Calculated properties

Within HSE, the (110) face of Sr2MnTe2F2 [#115] (top layer MnF2, then Sr2Te2, from the bulk band edges) is found to have an electron affinity of 4.12 eV.